First-principles data

[revPBE0+SOC] FrKF2 in R-3m, No. 166: theoretical smallest direct gap = 7.842 eV
[AM05] Sr2CdSb2 in Cmc21, No. 36: theoretical smallest direct gap = 0.687 eV